LDA predicts that cubic CaPtSi (No. 198) has an electronic DOS in a window of about ±0.4 eV centered on the Fermi energy of 0.283 states/eV per atom.

r2SCAN+SOC gives zinc on the cadmium site in tetragonal cadmium fluoride (CdF$_{2}$) (No. 136) (1 in 8) a calculated largest energy gap near the Fermi level of 3.539 eV and a calculated energy gap between occupied and unoccupied states of 3.539 eV. When undoped CdF2 (Fm-3m) is measured, the band gap is 8.0 eV (approximate value).

PBEsol gives cubic Pd$_{2}$Ni$_{6}$N (No. 225) an electronic DOS in a window of about ±0.2 eV centered on the Fermi energy of 1.337 states/eV per atom, a Voigt–Reuss–Hill shear modulus of 65.36 GPa, a Hill-averaged Young's modulus of 178.7 GPa, an elastic stiffness coefficient c$_{11}$ of 278.0 GPa, an elastic stiffness coefficient c$_{12}$ of 197.4 GPa and an elastic stiffness coefficient c$_{44}$ of 90.42 GPa.

HSE12s gives monoclinic Sr$_{6}$Y$_{3}$CdAg$_{5}$ (No. 12) (far pair) an electronic DOS in a window of about ±0.4 eV centered on the Fermi energy of 0.783 states/eV per atom.

r2SCAN gives rhenium on the manganese site in cubic manganese aluminum (MnAl) (No. 221) (1 in 16) a lattice constant a of 3.034 Å, an avg. dopant–NN distance (8 neighbors) of 2.604 Å and a lattice volume change on a per-atom basis of 0.269 %.

r2SCAN+SOC gives the (10$\bar{1}$0) hexagonal MgRuAs surface (No. 189) (11.6 Å film) an E$_{surf}$ of 1.5 J/m2.

HSEsol gives the (100) orthorhombic CsPb$_{2}$Cl$_{5}$ surface (No. 71) (10.8 Å film) a calculated smallest valence-to-conduction band gap at the same k-point of 4.268 eV.

MACE-MPA-0 (machine-learned potential) predicts that ruthenium on the aluminum site in D0c Pt$_{3}$Al (1 in 8) has a substitution energy of 3.5 eV.

r2SCAN gives hexagonal W$_{4}$Mo$_{3}$C$_{7}$ (No. 187) an electronic DOS in a window of about ±0.4 eV centered on the Fermi energy of 0.176 states/eV per atom.

r2SCAN+D3(BJ) predicts that V substituting for Ti in Ag4TiSe4 (I-42m) (1 in 4) has a net spin magnetization integrated over the cell of 1 μ_B and a highest spin moment of any atom of 1.161 μ_B.

EAM (force field) gives the (100) orthorhombic Ti$_{3}$Ta surface (No. 44) (8.4 Å film) an E$_{surf}$ of 1.7 J/m2.

PBEsol predicts that phosphorus on the silicon site (site 1 of 2) in monoclinic CsSiTe$_{3}$ (No. 9) (1 in 8) (remark: doubtful) has a net spin magnetization integrated over the cell of 0.329 μ_B and a highest spin moment of any atom of 0.045 μ_B.